Computed values

| compound | symmetry | case | functional | theoretical widest gap near the Fermi level [eV] | theoretical gap between filled and empty levels [eV] |
|---|---|---|---|---|---|
| As₂Ga₃P | P3m1 | neutral O at an interstitial site (Oᵢ), biaxially strained by -0.75% in the (0001) plane ({111} in cubic notation), cell of 24 atoms | HSE06@PBE | 1.396 | 1.396 |